Computed values

A surface In atom (bonded to 5 O; 0.9 Å below the adsorbate-free surface's top heavy atom) beside intact adsorbed MoF6 on bare bixbyite In2O3(111) (coverage 0.56 per nm²) was studied in PBEsol ΔSCF on r2SCAN+rVV10 geometries (remark: its lab check passed, but had no case like this; partly dissociated, with a bond stretched by over 18%; its calibration, in a metal, may not carry over; at best metastable, as a reacted form is lower; a bond of the surface opens), where its core-level In 3d5/2 binding energy (from the vacuum level of the adsorbate-free surface, calibrated to one measured line) equals 449.38 eV.